* reaction in which OH⁻, accompanied by N(CH3)4⁺, splits the Si–N bond of the silicon nitride model fragment Si(OH)3-NHSi(OH)3 in an aqueous medium, 3 extra explicit H2O, [preassociated etchant] = 1 M, associative mechanism: ωB97M-V/SMD//B3LYP-D4 (remark: this method missed its lab check) electronic energy ΔE of the product complex referenced to the free reactants -146.3 kJ mol⁻¹
* the aqueous cleavage of the Si-Si bond of Si(OH)3-SiH2PH2 (a cluster model of phosphorus-doped silicon) by water, 3 further explicit waters, in pure water, associative path: ωB97M-V/SMD//B3LYP-D4 (remark: this method missed its lab check) electronic energy ΔE of the product complex referenced to the free reactants -143.5 kJ mol⁻¹
* oxidative attack by peroxyacetic acid on the Si–H bond of SiH(OH)2-H in aqueous medium, microsolvated by 3 additional H2O, c(etchant) = 1 mol/L, oxidation in multiple steps: ωB97M-V/SMD//B3LYP-D4 (remark: this method missed its lab check) electronic energy ΔE of the product complex referenced to the free reactants -505.7 kJ mol⁻¹